{"compound": "SrAu2O2", "space_group": "I4_1/amd, No. 141", "method": "r²SCAN", "conduction-band effective mass [m₀]": 0.15}
{"compound": "BaTiN2", "space_group": "I-42d, No. 122", "method": "GLLB-SC", "conduction-band effective mass [m₀]": 2.01}
{"compound": "MgCd2ZnS4", "space_group": "Pm, No. 6", "method": "r²SCAN", "conduction-band effective mass [m₀]": 0.20}
{"compound": "FrLaO2", "space_group": "P63/mmc", "method": "HSE06", "conduction-band effective mass [m₀]": 0.46}
{"compound": "MgAlAsO", "space_group": "Pca2_1, No. 29", "method": "HSE06", "conduction-band effective mass [m₀]": 0.23}
{"compound": "BaBeSnO4", "space_group": "Cm, No. 8", "method": "MGGAC", "conduction-band effective mass [m₀]": 0.48}
{"compound": "CaPtH4", "space_group": "Immm", "method": "GGA-PBEsol", "conduction-band effective mass [m₀]": 0.22}
{"compound": "Ba2AuP", "space_group": "Fm-3m, No. 225", "method": "LDA", "conduction-band effective mass [m₀]": 0.14}
{"compound": "CsRbPb2I6", "space_group": "Pmn2_1, No. 31", "method": "r²SCAN", "conduction-band effective mass [m₀]": 0.55}
{"compound": "Bi2AsSeS", "space_group": "C2/m, No. 12", "method": "TM", "remark": "doubtful: the gap is so narrow that the bands may be inverted", "conduction-band effective mass [m₀]": 0.21}
{"compound": "Sr2SeI2", "space_group": "P-3m1, No. 164", "method": "r²SCAN+D3(BJ)", "conduction-band effective mass [m₀]": 0.56}
{"compound": "Na2HOBr", "space_group": "P2_1/m, No. 11", "method": "r²SCAN", "conduction-band effective mass [m₀]": 0.38}
{"compound": "CdHg3S2Te2", "space_group": "Amm2, No. 38", "method": "HSE06", "remark": "doubtful: the gap is so narrow that the bands may be inverted", "conduction-band effective mass [m₀]": 0.03}
{"compound": "rutile SnO2", "space_group": "P42/mnm", "experiment": "electron mass = 0.3 m_e (density-of-states)", "method": "GLLB-SC", "conduction-band effective mass [m₀]": 0.25}
{"compound": "Na2LiRhH6", "space_group": "Fm-3m, No. 225", "method": "r²SCAN+D3(BJ)-ATM", "conduction-band effective mass [m₀]": 0.68}
{"compound": "bismuth orthoniobate", "space_group": "I4_1/a, No. 88", "method": "r²SCAN+rVV10", "conduction-band effective mass [m₀]": 1.00}
{"compound": "B4PBiSb2", "space_group": "R3m, No. 160", "method": "N12", "remark": "doubtful: the gap is so narrow that the bands may be inverted", "conduction-band effective mass [m₀]": 0.39}
{"compound": "BaSeI", "space_group": "Immm, No. 71", "method": "r²SCAN", "conduction-band effective mass [m₀]": 0.85}
{"compound": "Cd2Zn2Se3Te", "space_group": "Pm, No. 6", "method": "LAK", "conduction-band effective mass [m₀]": 0.13}
{"compound": "YSi2TaSe8", "space_group": "I-4m2, No. 119", "method": "r²SCAN+D3(BJ)", "conduction-band effective mass [m₀]": 0.23}
{"compound": "LaNiSb", "space_group": "F-43m, No. 216", "method": "WC", "conduction-band effective mass [m₀]": 0.55}
{"compound": "CsKAuP", "space_group": "P2_1/m, No. 11", "method": "r²SCAN+D3(BJ)-ATM", "conduction-band effective mass [m₀]": 0.34}
{"compound": "NaSnAs", "space_group": "P6_3mc, No. 186", "method": "r²SCAN+D3(BJ)", "conduction-band effective mass [m₀]": 0.26}
{"compound": "Cs2Pb2I4ClBr", "space_group": "Amm2, No. 38", "method": "BEEF-vdW", "conduction-band effective mass [m₀]": 0.24}
{"compound": "Mg2AlNbO6", "space_group": "Fm-3m, No. 225", "method": "HSE06", "conduction-band effective mass [m₀]": 0.34}
{"compound": "Rb2PdOSe", "space_group": "Imm2, No. 44", "method": "r²SCAN", "conduction-band effective mass [m₀]": 0.97}
{"compound": "Mg5Se2STe2", "space_group": "Cm, No. 8", "method": "r²SCAN", "conduction-band effective mass [m₀]": 0.23}
{"compound": "barium aluminum tantalate", "space_group": "P4/mmm, No. 123", "method": "GGA-PBEsol", "remark": "doubtful", "conduction-band effective mass [m₀]": 0.41}
{"compound": "Zn6S4SeTe", "space_group": "P3m1, No. 156", "method": "r²SCAN", "conduction-band effective mass [m₀]": 0.17}
{"compound": "Zn4SSe2Te", "space_group": "P3m1, No. 156", "method": "GGA-PBEsol", "conduction-band effective mass [m₀]": 0.11}
{"compound": "K3Ta2NbO9", "space_group": "Cmmm, No. 65", "method": "r²SCAN", "conduction-band effective mass [m₀]": 0.43}
{"compound": "Rb2SeO2F4", "space_group": "I4/mmm, No. 139", "method": "r²SCAN+D3(BJ)", "conduction-band effective mass [m₀]": 1.01}